DFT results

Q: What does HSE06 give for rhombohedral La3ErO6 (R-3, no. 148) (remark: 4f levels left out)?
A: The computed least direct gap is 5.40 eV.

Q: What does HSE06 give for rhombohedral Mg5Mn2Fe3H20 (R3, no. 146)?
A: The computed least direct gap is 3.58 eV.